First-principles data

According to Meep, on r2SCAN with the gap of HSE06, BiCaO2Cl in Pnma has a wire-grid extinction ratio at 193 nm of 26.9 dB and a wire-grid transmittance at 193 nm of 29 %.
According to Meep, on r2SCAN+rVV10 with the gap of HSE06, La16As2O16Te3Se2 in C2/m has a wire-grid extinction ratio at 193 nm of 45.9 dB and a wire-grid transmittance at 193 nm of 27 %.
According to Meep, on r2SCAN, NiIr2O6 in P42/mnm (gap: HSE06, wavelength: 193, period: 100, width: 30, height: 150) has a wire-grid extinction ratio at 193 nm of 38.1 dB and a wire-grid transmittance at 193 nm of 28 %.
According to Meep, on r2SCAN+rVV10 with the gap of HSE06, NaHTe in P2_1/m has a wire-grid extinction ratio at 193 nm of 34.9 dB and a wire-grid transmittance at 193 nm of 27 %.
At the Meep, on r2SCAN with the gap of HSE06 level, Bi2OF4 in R-3m shows a wire-grid extinction ratio at 193 nm of 24.0 dB and a wire-grid transmittance at 193 nm of 32 %.
At the Meep, on r2SCAN+D4 level, Hf4N3F2 in P-3m1 shows a wire-grid extinction ratio at 193 nm of 26.0 dB and a wire-grid transmittance at 193 nm of 33 %.
According to Meep, on r2SCAN with the gap of HSE06, Al4Ga3TlI16 in P1 has a wire-grid extinction ratio at 193 nm of 51.0 dB and a wire-grid transmittance at 193 nm of 28 %.
According to Meep, on r2SCAN, Zn8Mg19N18 in I4/mmm (gap: own, wavelength: 193, period: 100, width: 30, height: 150) has a wire-grid extinction ratio at 193 nm of 20.0 dB and a wire-grid transmittance at 193 nm of 28 %.
At the Meep, on r2SCAN+rVV10 with the gap of HSE06 level, LiGe3N4 in Imm2 shows a wire-grid extinction ratio at 193 nm of 29.9 dB and a wire-grid transmittance at 193 nm of 28 %.
According to Meep, on r2SCAN+rVV10, Ga2BiSb in I-42d has a wire-grid extinction ratio at 193 nm of 10.1 dB and a wire-grid transmittance at 193 nm of 28 %.
At the an index that was given by hand level, TaAlPb2O6 in Fm-3m (gap: HSE06, wavelength: 193, period: 100, width: 30, height: 150) (remark: with an index that was given by hand) shows a wire-grid extinction ratio at 193 nm of 51.8 dB, a wire-grid transmittance at 193 nm of 27 %, a film's refractive index n at 193 nm of 2.24 and a film's extinction coefficient k at 193 nm of 1.18.
According to Meep, on r2SCAN with the gap of HSE06, Y2WO6 (yttrium oxytungstate) in P2_12_12_1 (gap: HSE06, wavelength: 193, period: 100, width: 30, height: 150) has a wire-grid extinction ratio at 193 nm of 38.6 dB and a wire-grid transmittance at 193 nm of 25 %.
At the Meep, on r2SCAN with the gap of HSE06 level, Pd2Y2O7 in Fd-3m shows a wire-grid extinction ratio at 193 nm of 13.8 dB and a wire-grid transmittance at 193 nm of 25 %.
At the Meep, on r2SCAN with the gap of HSE06 level, ZrNBr in R-3m shows a wire-grid extinction ratio at 193 nm of 39.2 dB and a wire-grid transmittance at 193 nm of 19 %.
At the Meep, on r2SCAN with the gap of HSE06 level, Pb2LuTaO6 in R3 shows a wire-grid extinction ratio at 193 nm of 33.3 dB and a wire-grid transmittance at 193 nm of 24 %.
According to Meep, on r2SCAN with the gap of HSE06, GaKSe2 in C2/c (gap: HSE06, wavelength: 193, period: 100, width: 30, height: 150) has a wire-grid extinction ratio at 193 nm of 35.4 dB and a wire-grid transmittance at 193 nm of 24 %.